formula; space group; case; method; remark; result
Br1 Ca1 Cl1 O2 Sr2; I4mm; -; MS1; -; ΔE_f -2.7 eV per atom
Bi1 Sb3 Se1 Te5; Pm; -; PET-OMat-S+D3(BJ) (machine-learned potential); -; ΔE_f -0.2 eV per atom
Pd1 Si2; Fm3̄m; -; r2SCAN; -; "unit-cell parameter a 5.771 Å; theoretical density 5.620 g/cm^3; mean nearest-neighbor separation 2.499 Å; avg. distance from Pd to its 8 NNs 2.499 Å"
LiRuF6; P312; +2.4% biaxial strain in the (0001) plane, other dimensions held; HSE06; -; "maximum atom-resolved spin moment 1.895 μ_B; strain energy per atom 2.562 meV atom⁻¹; mean in-plane stress (negative in compression) 1.242 GPa"
CaAgCdSi2; I-4m2; -; rev-vdW-DF2; -; electronic density of states near the Fermi level (within about 0.2 eV) 0.190 states/eV per atom
Ca1 Pt2 Ti1 Y1; I4̄m2; -; r2SCAN; -; "theoretical density 8.200 g/cm^3; mean nearest-neighbor separation 2.822 Å; unit-cell parameter a 4.562 Å; lattice constant c 11.04 Å; mean distance d_avg of the 4 nearest atoms from the Y site 2.705 Å"
Au2 Ba1 In1 Sn1; I4̄m2; -; PET-MAD-S 1.6 (machine-learned potential); -; "elastic constant C44 27.44 GPa; polycrystalline Poisson's ratio ν (Hill average) 0.348; polycrystalline longitudinal sound velocity 3.026 km/s; transverse elastic wave velocity in the polycrystal 1.462 km/s; θ_D from the mean sound velocity 164.5 K"
Cl4 Fr2 I2 Mn1; I4/mmm; under biaxial strain of -1% in the (001) plane; PBEsol; without LO-TO splitting; top zone-centre optical mode 340 1/cm
Ga1 Ge1 Sb1 Se1; P3m1; -; rev-vdW-DF2; -; ΔE_f -0.2 eV per atom
Mg1 Rh1 Zr2; P4mm; at 1.5 gigapascals; MACE-MPA-0 (machine-learned potential); -; lowest optical phonon frequency at Γ (imaginary shown as negative) 112.1 1/cm
Ag4 Ba3 Se6 Sr1; Cm; under biaxial strain of -0.5% in the (100) plane; PET-OMat-S (machine-learned potential); without LO-TO splitting; top zone-centre optical mode 165 1/cm
Bi1 S3 Sb1; Pmn2₁; -; PET-OMAD-S+D3(BJ) (machine-learned potential); -; ΔE_f -0.5 eV per atom